Within HSE06 on r2SCAN+rVV10 geometries, an unsupported 8-cation-layer Hf0.5Zr0.5O2 (110) slab cleaved from the tetragonal P42/nmc phase (indexing cell: 3.6 × 3.6 × 5.2 Å, cation order: alternating Hf/Zr planes, H2O coverage: 2 per 26 Å² cell on each face) (remark: not checked against measurements) is found to have an energy of the uncleaved crystal above the bulk monoclinic phase (space group P21/c) of 124.8 meV per cation.